DFT results

crystal & functional & base-10 logarithm of the per-site reverse rate constant in s⁻¹ at 300 °C and unit coverages \\
\hline
splitting of adsorbed SiFI into adsorbed SiI and one fluorine adatom on the silicon-terminated (10-11) plane of hexagonal MoSi2 & harmonic transition-state theory on RPBE//rev-vdW-DF2 & 6.4 \\